Computed values

ordered W0.2Mo0.8 in Fmmm, No. 69 (biaxially strained by +1% in the (001) plane) was studied in MACE-MPA-0 (machine-learned potential), where its V/N equals 15.9 Å3/atom. HfSiC2 in P6_3mc, No. 186 was studied in DFT (PBE), where its D_calc equals 7.202 g/cc, its avg. NN distance rNN equals 1.957 Å, its cell parameter a equals 3.369 Å, its unit-cell edge length c equals 10.81 Å and its mean distance between the hafnium site and the 4 closest atoms equals 2.129 Å. GeSi2N4 in Cc (-0.8% uniaxial strain along [010]) was studied in PBE+D3(BJ), where its calculated band gap Eg equals 3.34 eV. Within rSCAN, Hf3ReS4Se4 in P3m1, No. 156 (under 4 GPa pressure) is found to have a magnetization M of 0.03 μB per atom.